Computed values

Formula	Case	Functional	Remark	avg. bond length (stretching bonds) [Å]	Cartesian force constant of the bonded pair projected onto the bond axis [eV/Å²]
hydroxylated α-cristobalite SiO<sub>2</sub>(101) (single silanols, 4.9 OH/nm²)	band of the symmetric Al-C stretch of CH3 bonded to Al (one mode per cell) at the reacting site after the step O-SiMe3* + AlMe3 → O-AlMe2* + SiMe4 (earlier: SiMe3(NMe2) binds at O-H and loses NMe2 as HNMe2), in-plane cell area of 1.6 nm²	r2SCAN+rVV10	the product may have lower forms	1.962	12.0